Calculated properties

At the r²SCAN+SOC level, a neutral vacancy on the lanthanum sublattice (next to 4 La and 12 Rh) in SrLa₃Rh₈ in R3m (36-atom cell) shows a near-Fermi-level density of states (DOS, window half-width ≈ 0.4 eV) of 0.849 states/eV per atom.
At the MACE-MPA-0+D3(BJ) (machine-learned potential) level, Cl substituting for S in CsCuS in Cmcm (1 in 12) shows an energy of substitution of -0.1 eV.
According to DFT-PBEsol, a (110)-oriented slab of W₂Mo₃ (about 9 Å thick) has a near-Fermi-level density of states (DOS, window half-width ≈ 0.2 eV) of 0.817 states/eV per atom.
At the HSE03 level, the (311) facet of PtAg₃ in Pm-3m (7.3 Å film) (remark: doubtful: it includes the strain energy of another functional's geometry) shows a surface formation energy of 1.1 J/m2.